Simulation summary

According to PBEsol, ordered CdSe0.125S0.375Te0.5 (#6) has a volume of 29.7 Å³ per atom.
According to SevenNet-l3i5 (machine-learned potential), ordered Mg0.5Zn0.5S (#115) (-0.75% equibiaxial strain in (001)) has an energy relative to the unstrained cell of 0.519 meV/atom and a mean in-plane stress, positive in tension of -0.513 GPa.
According to LDA, molybdenum iridium silicide (MoIrSi) (#62) has a density of states within about 0.4 eV of the Fermi level of 0.717 states/eV per atom.
At the r2SCAN level, copper zinc sulfide (CuZnS2) (#156) shows a density of states within about 0.2 eV of the Fermi level of 0.474 states/eV per atom and a mean Fermi velocity of 3.946 10⁵ m/s.